Simulation summary

| compound | symmetry | method | calculated electronic band gap E$_{g}$ with SOC included [eV] |
|---|---|---|---|
| Hf$_{2}$CuAs | P2$_{1}$/m | r2SCAN meta-GGA | 0.00 |
| V6W3Ru | P21/m | r2SCAN meta-GGA | 0.00 |
| NbRhIrZn | I-4m2 | r2SCAN meta-GGA | 0.00 |
| LaSc$_{5}$Sb$_{6}$ | C2/m | HSE06 hybrid DFT | 0.00 |